Calculated properties

According to r2SCAN+rVV10 with HSE06 band edges, W (110) on polar orthorhombic hafnia-type ZrO2 (110) has an electron injection barrier of 1.73 eV. At the r2SCAN+rVV10 level, the Pnma SrZrO3 (001)/Pm-3m NiAl (110) interface (remark: this method missed its lab check) shows an out-of-plane optical permittivity ε∞,⊥ of the film of 4.28. At the HSE06 with spin–orbit coupling level, the interface of Ge with AlAs0.4375P0.5Sb0.0625, (110) orientation, at the in-plane lattice constant of Ge (remark: this method failed a lab check: barrier for electrons) shows an Ec(AlAs0.4375P0.5Sb0.0625) - Ec(Ge) of -0.121 eV. At the r2SCAN+rVV10 level, the Pm-3m NiAl (110)/I-42d SiO2 (100) interface shows a shortest distance across the interface of 1.81 Å.